Simulation summary

At the WC level, Zn6TeS5 (P31m) shows a conduction-band effective mass of 0.16 m₀. At the hybrid DFT (HSE06) level, B2 SrO shows a lattice parameter a of 3.108 angstrom, a ρ of 5.732 g/cm^3, a nearest-neighbor distance averaged over all atoms of 2.691 angstrom, a smallest first-neighbour distance of strontium of 2.691 angstrom and a d_max from Sr to its first coordination shell of 2.691 angstrom. As measured, SrO (rock salt, Fm-3m) has a density of 5.009 g/cm³ (polycrystal). According to DFT (r2SCAN), UGeS (P4/nmm) (remark: doubtful) has an enthalpy of formation of -1.24 eV atom⁻¹. At the DFT (r2SCAN) level, SrIr3Al2 (P6/mmm) (remark: doubtful) shows an electronic density of states near the Fermi level (within about 0.2 eV) of 0.451 states/eV per atom. At the DFT (r2SCAN) level, KLaHfTiO6 (F-43m) shows an enthalpy of formation of -3.37 eV atom⁻¹. At the DFT (PBEsol) level, ordered Ba0.5Ca0.5TiO3 (Pmm2) ((100) biaxial strain, ε = +2.4%) shows a volume per atom of 12.5 A^3/atom. According to DFT-LDA, CrFe5Al2 (I4/mmm) (uniaxial strain ∥ [001]: -2.4%) has a magnetization M of 0.46 Bohr magnetons per atom. According to SCAN+rVV10, SrNbF6 (Fm-3m) (uniaxial strain ∥ [110]: -3.6%) has an electronic density of states near the Fermi level (within about 0.2 eV) of 1.776 states/eV per atom, a strain-induced change in total energy of 1.344 meV atom⁻¹ and a uniaxial stress σ (positive in tension) of -0.524 GPa. According to DFT (r2SCAN), VSi3C4 (R3m) has an electronic density of states near the Fermi level (within about 0.2 eV) of 0.146 states/eV per atom, a spin polarisation near the Fermi level of 60.33 % and a maximum site-projected spin moment of 0.897 μ_B. At the EV93 level, CuGa2AsSe2 (I-4m2) shows a computed band gap of 0.26 eV. At the MACE-MPA-0 (machine-learned potential) level, CaPb3 (Pm-3m) shows a speed of sound (longitudinal, polycrystalline) of 2.476 km/s, a vt (polycrystal) of 1.283 km/s and a Debye temperature ΘD from the average sound velocity of 137.1 K. According to BLYP+D3(BJ), Cs2NaP (P6_3/mmc) has a lowest optical phonon frequency at Γ (imaginary shown as negative) of 46.04 cm^-1.